{"compound": "loss of one H atom from adsorbed CH3OH to the Mo(110) surface, leaving CH3O* and H*, at a bromine precoverage of 6.2 atoms per nm²", "system": "supercell area of 1.12 nm²", "method": "harmonic transition-state theory on RPBE//rev-vdW-DF2", "remark": "any barrier to entering the layer is left out", "log10 of the reactive sticking probability at 300 °C, assuming no blocking by the layer": -6.5}